Calculated properties

compound	symmetry	system	functional	remark	result
reaction Ru(CH2CHCHCH2)(PhEt)* + O* → Ru(CH2CHCHCH2)* + cyclo[C(CH2CH3)CH(O)CHCHCHCH]* on Ru(10-15) precovered with 5.9 O per nm²	-	1.69 nm² cell, PhEt: ethylbenzene	RPBE//rev-vdW-DF2	the layer rearranges into a higher form than its reference, and a lower one may exist; the search may have missed a lower arrangement of the layer; only an estimate, as no saddle converged	E$_{act}$ vs. separately adsorbed reactants 1.77 eV
gas-phase ligand-exchange reaction Pt(CH$_2$CHCH$_2$)$_2$ + SiCl(CH$_3$)$_3$ → Pt(CH$_2$CHCH$_2$)Cl + Si(CH$_2$CHCH$_2$)(CH$_3$)$_3$	-	-	PBE0-D3(BJ)//ωB97X-D3(BJ)	not checked against measurements; part of the path wasn't followed, so the barrier may be higher	relative enthalpy ΔH of the singlet TS in step 2 of 2 at 298 K (separated reactants as zero) 115.2 kJ mol⁻¹
pristine monoclinic ZrO$_2$($\bar{1}$11)	-	F atom (bonded to W; F-W 1.85 Å) of intact adsorbed WF6, 0.75 nm⁻² coverage	PBEsol ΔSCF on r²SCAN+rVV10 geometries	its lab check passed, but had no case like this; at best metastable, as a reacted form is lower; less sure, as electrons probably drifted into a level that the hole pulls down	F 1s binding energy (referenced to the vacuum level of the adsorbate-free surface, calibrated to one measured line) 690.56 eV
amorphous Ga-Zn-O with Ga:Zn = 1:1	-	O atom (bonded to 3 Zn at 1.90 to 1.93 Å), pristine, quenched model 6	LAK on r²SCAN geometries	such values missed their lab check; a learned potential made the glass	¹⁷O NMR quadrupolar coupling parameter C_Q 3.14 MHz
aluminum arsenide	F$\bar{4}$3m	perfect dislocation of pure screw character, Burgers vector 1/2⟨110⟩, line along ⟨110⟩, core structure: glide set, reconstructed with a double period, dipole array with cores 20 Å apart	r2SCAN	the same calculation in HSE06 missed its lab check	highest occupied level relative to the bulk VBM (bulk band gap 1.81 eV) 0.23 eV; lowest empty electronic level referenced to the bulk E$_v$ (E$_g$,bulk = 1.81 eV) 1.44 eV
As vacancy near the As-terminated GaAs(001)/Al$_2$O$_3$ interface	-	6.5 Å into the GaAs from interface 1, the upper As-terminated (001) face of GaAs against Al2O3, at a site bonded to 4 Ga	HSE06	one site in one model; a metastable level; not converged with the cell's size; this method missed its lab check; includes rebonding	vertical charge transition level above the GaAs VBM (charge 0 → -1) 1.06 eV; Franck-Condon relaxation energy in charge state -1 after the vertical transition from 0 0.42 eV; vertical charge transition level above the GaAs VBM (charge -1 → 0) 0.28 eV; Franck-Condon relaxation energy in charge state 0 after the vertical transition from -1 0.37 eV; mass-weighted distortion ΔQ (0/-1) 6.9 amu^½ Å
Cl on O's site in a stack of amorphous HfO2 between TiN(001) electrodes	-	8.5 Å from the electrode's outer plane at interface 1, in the amorphous HfO2, at a site bonded to 3 Hf, 8.6×10¹³ per cm²	HSE06	one site in one model; includes a wider rearrangement of the stack; not checked against measurements	E$_f$(E$_F$,electrode) relative to molecular Cl$_2$ and molecular O$_2$ 4.82 eV
gaseous As(NMe2)2	-	name: bis(dimethylamido)arsenic	binary-encounter-Bethe (BEB) theory on Hartree-Fock orbitals with an ωB97M-V threshold	this method missed its lab check	total electron-impact ionization cross section at the peak 19.3 Å²
the aqueous cleavage of the In-As bond of In(OH)2(H2O)-AsH2 (a cluster model of InAs) by OH⁻	-	3 further explicit waters, etchant at 1 mol/L, hydrolysis	ωB97M-V/SMD//B3LYP-D4	this method missed its lab check; includes the metal's uptake of water; the metal may hold too few waters	relative free energy of transition state 1 from the separated reactants, In–As dissociation, 25 °C 65.0 kJ mol⁻¹
MoCl$_5$* on Si-terminated tetragonal MoSi$_2$(112) with Cl* preadsorbed at 6.5 nm⁻²	-	periodic surface cell of 1.24 square nanometres	r²SCAN+rVV10//rev-vdW-DF2	the same calculation in rev-vdW-DF2 missed its lab check on clean surfaces; the surface itself rearranges; the layer rearranges into a higher form than its reference, and a lower one may exist; an adsorbed state may be short-lived; may include a further rebuilding of the surface; it binds differently on the clean surface	change in E$_{ads}$ with respect to the pristine surface (positive = less strongly bound) 2.14 eV
RhCl(CO)$_2$_ads + H_ads → Rh(CO)$_2$_ads + HCl_ads on mixed Al/Rh-terminated RhAl(110) pre-covered with 11.9 H per nm²	-	periodic surface cell of 1.01 square nanometres	optB88-vdW//rev-vdW-DF2	the same calculation in rev-vdW-DF2 missed its lab check on clean surfaces' barriers	E$_{act}$ vs. separately adsorbed reactants 1.28 eV
gaseous GaMe2(OPh)	-	name: dimethyl(phenoxo)gallium	binary-encounter-Bethe (BEB) theory on G0W0 levels//ωB97X-D3(BJ)	this method missed its lab check	total electron-impact ionization cross section at the peak 25.4 Å²
clean (0001) surface of β-Si$_3$N$_4$	-	O atom (bonded to C; O-C 1.14 Å; one of 3 alike) of intact adsorbed Mo(CO)6, 0.67 nm⁻² coverage	r²SCAN ΔSCF on r²SCAN+rVV10 geometries	its lab check passed, but had no case like this; the surface is metastable, as it has a lower form; at best metastable, as a reacted form is lower	O 1s binding energy (referenced to the vacuum level of the adsorbate-free surface, calibrated to one measured line) 538.85 eV
clean Mo(110) surface	-	band of the symmetric C-H stretch of CH3 bonded to C (one mode per cell) at the reacting site after the step Pt(MeCp)Me3 → Pt(MeCp)Me2* + Me*, slab model with a cell area of 1.1 nm²	PBEsol	such values missed their lab check in r2SCAN+rVV10; other bonds also changed, which the equation doesn't show; the product may have lower forms	harmonic frequency 2900 cm-1
O vacancy close to the GaN(0001)/HfO$_2$ interface	-	amorphous HfO$_2$ on GaN(000$\bar{1}$) (N face), interface no. 2, 1.9 Å from the interface into the HfO$_2$, site with 2 Hf nearest neighbours	HSE06	one site in one model	net spin magnetic moment in charge state +2 0.00 μB; shortest Hf···Hf separation across the vacancy, charge state +2 3.47 Å
Int-1 in the H$_3$O⁺-assisted cleavage by H$_3$PO$_4$ of the Si-N bond of Si(OH)F$_2$-NHSiH$_3$, a cluster model of SiN, in aqueous solution	-	3 further explicit waters, etchant at 1 mol/L, its parts already together, associative path; at this point: adduct	B3LYP-D4/C-PCM	-	Si–N distance to the leaving group 1.731 Å